Simulation summary

* YMgNi2Si2 (P-3m1), (10-12) surface: learned potential, on a structure that it relaxed and DFT didn't machine-learning force field (MLFF) adsorption energy ΔE_ads of N at a geometry relaxed only with the MLFF -0.93 eV
* TmZrNi₈As₄ (Cmmm), (131) facet: learned potential, on a structure that it relaxed and DFT didn't machine-learning force field (MLFF) adsorption energy ΔE_ads of N at a geometry relaxed only with the MLFF -0.30 eV
* alpha-molybdenum disilicide (I4/mmm), (110) facet, slab: large: learned potential, on a structure that it relaxed and DFT didn't machine-learning force field (MLFF) adsorption energy ΔE_ads of N at a geometry relaxed only with the MLFF -1.18 eV, machine-learning force field (MLFF) adsorption energy ΔE_ads of O at a geometry relaxed only with the MLFF -0.76 eV, MLIP-predicted adsorption energy difference (N minus O) at the MLIP-optimized geometry without DFT reoptimization -0.42 eV
* NdMnSi (P4/nmm), (001) facet, slab: large: learned potential, on a structure that it relaxed and DFT didn't machine-learning force field (MLFF) adsorption energy ΔE_ads of N at a geometry relaxed only with the MLFF -0.99 eV, machine-learning force field (MLFF) adsorption energy ΔE_ads of O at a geometry relaxed only with the MLFF -1.47 eV, MLIP-predicted adsorption energy difference (N minus O) at the MLIP-optimized geometry without DFT reoptimization 0.478 eV
* MnNi₂ (Cmmm), (100) facet, slab: large: learned potential, on a structure that it relaxed and DFT didn't machine-learning force field (MLFF) adsorption energy ΔE_ads of N at a geometry relaxed only with the MLFF -0.77 eV